First-principles data

Formula; System; Functional; Remark; In 3d5/2 BE (vs. E_vac of the adsorbate-free surface, one-point calibration to experiment) [eV]
amorphous InGaZnO4 surface at a coverage of 6.9 OH per nm²; "surface In atom (bonded to 4 O, and to 2 F of the adsorbate; 1.3 Å below the adsorbate-free surface's top heavy atom) beside intact adsorbed MoF6, θ = 0.86 nm⁻²"; PBEsol ΔSCF on r²SCAN+rVV10 geometries; "its lab check passed, but had no case like this; one small patch, and a learned potential made the glass; the surface is metastable, as it has a lower form; its calibration, in a metal, may not carry over; at best metastable, as a reacted form is lower; a bond of the surface opens"; 449.52